Computed values

* AlIn2Cu3O6 (C2/m, monoclinic): MACE-MPA-0+D3(BJ) (machine-learned potential) Hill-averaged shear modulus G_H 44.06 GPa, polycrystalline Young's modulus (Hill) 119.4 GPa, Poisson's ratio (Voigt–Reuss–Hill average) 0.355, longitudinal wave speed c_L in a polycrystal 5.748 km/s, transverse sound velocity v_t of the polycrystalline aggregate 2.725 km/s, Debye temperature derived from elastic moduli 391.5 K
* SnSiGe2 (P-4m2, tetragonal): PET-OMat-S (machine-learned potential) Hill-averaged shear modulus G_H 35.01 GPa, polycrystalline Young's modulus (Hill) 86.58 GPa, mixing enthalpy with respect to F-43m SiGe and F-43m SnGe 47.63 meV per atom, Poisson's ratio (Voigt–Reuss–Hill average) 0.237, longitudinal wave speed c_L in a polycrystal 4.637 km/s, transverse sound velocity v_t of the polycrystalline aggregate 2.724 km/s